| crystal | space group | system | functional | remark | result |
|---|---|---|---|---|---|
| OH-terminated a-Al2O3 (7.2 groups/nm²) following O–H* + Ru(C5H4C2H5)2(g) → O–Ru(C5H4C2H5)* + C5H5C2H5(g) | - | reaction Ru(EtCp)* + H2 → RuH(EtCp)* + H* (with that H on an atom that held the fragment), A = 1.11 nm², P = 10 Pa | transition-state theory on rev-vdW-DF2//r2SCAN+rVV10 | not checked against measurements; one patch of a glass that a learned potential made; the adsorbed molecule has a nearly broken bond; the product can fall back, so it assumes a further step that takes 1 s; the slab has a lower form | log10(net TOF / s⁻¹) at 150 °C, without competing reactions -14.8; log10(net TOF / s⁻¹) at 250 °C, without competing reactions -14.0; log10(net TOF / s⁻¹) at 350 °C, without competing reactions -13.5; log10(net TOF / s⁻¹) at 450 °C, without competing reactions -13.1 |
| intermediate in the aqueous cleavage of the Si-H bond of Si(GeH3)2F-H (a cluster model of SiGe) by water | - | 3 further explicit waters, in pure water, associative path; at this point: adduct | B3LYP-D4/C-PCM | - | length of the Si–H bond to the leaving group 1.490 angstrom; new Si–O bond length 1.888 angstrom; angle subtended at the central atom by the added group and the leaving group 89 ° |
| fluorine-terminated silicon (110) with one Si-F bond per top-layer atom | - | etch step (*Si)(*SiF)2SiF + MeOH(g) → (*Si)(*SiF)2Si(OCH3) + HF(g) (MeOH replacing F), 1.25 nm² surface cell | RPBE//r2SCAN+rVV10 | not checked against measurements | pre-reaction adsorption energy (negative = favorable) 0.07 eV; energy of reaction for infinitely separated reactants and products 0.37 eV; reaction energy from separated reactants to adsorbed products 1.01 eV; desorption energy of the gas-phase product -0.65 eV |
| V_O + F near the interface of a-HfO2 on a-InGaZn4O7 | - | 1.8 angstroms inside the InGaZn4O7 (amorphous) from interface 1 | HSE06 | one site in one model; a lower structure may be missing; not checked against measurements | passivation energy with respect to molecular F2 for E_F at midgap of amorphous InGaZn4O7 (exothermic < 0) -2.34 eV; reaction energy for passivating the defect with HF and liberating 1/2 H2, Fermi level at the middle of the amorphous InGaZn4O7 band gap (exothermic negative) 0.57 eV |
| YCu4In | F-43m, no. 216 | structure optimized with r2SCAN | LAK + Boltzmann transport with a constant mean free path | not checked against measurements; its Fermi surface is small, so slight doping could change this greatly | transverse ordinary magnetoresistance Δρ/ρ_0 (three-axis mean, B × mean free path = 100 T·nm) 5.9 %; transverse ordinary magnetoresistance Δρ/ρ_0 (three-axis mean, B × mean free path = 1000 T·nm) 320 %; three-axis-averaged longitudinal orbital magnetoresistance at Bλ = 100 T·nm 0.24 %; three-axis-averaged longitudinal orbital magnetoresistance at Bλ = 1000 T·nm 2.4 % |
| solid Co(C6H10)(C5H5) (C6H10 has SMILES C=C(C)C(=C)C) | - | crystal of discrete molecules packed in P21/c, 4 f.u. in the primitive cell | r2SCAN-D4//rev-vdW-DF2 | the same calculation in rev-vdW-DF2 missed its lab check on differences between like compounds | static-lattice sublimation energy 81.7 kJ mol⁻¹; latent heat of sublimation at 298 K 75.6 kJ mol⁻¹; static sublimation energy (D4 dispersion term only) 50.2 kJ mol⁻¹ |
| wurtzite AlN with Sc on 33.3% of the cation sites | - | (0001) film at +3% biaxial strain, one quasi-random Al32Sc16N48 cell | r2SCAN | the same calculation in r2SCAN+rVV10 missed its lab check | basal-plane high-frequency permittivity ε_∞,11, 3 ∥ c 5.03; out-of-plane optical dielectric constant (parallel to c) 5.34 |
| amorphous mixed oxide of indium, gallium and zinc in the atomic proportions 3:1:2 | - | O atom (bonded to 2 In and 2 Zn; 2.85 Å from the defect) at interstitial H (charge -1; as H on metal; nearest metals Ga at 1.6 Å, Zn at 2.1 Å, In at 3.1 Å, Zn at 3.2 Å and In at 3.3 Å) | r2SCAN | not checked against measurements; a learned potential made the glass; usually not the lowest form at this charge; includes a lasting rearrangement of the glass; without the cell's charged background, about 0.2 eV higher per unit of positive charge; with the core hole its sign may differ | O 1s binding energy shift without final-state effects, relative to the O average in the defect-free film -0.12 eV; initial-state oxygen 1s core-electron binding energy minus that of the same atom without the defect -0.10 eV |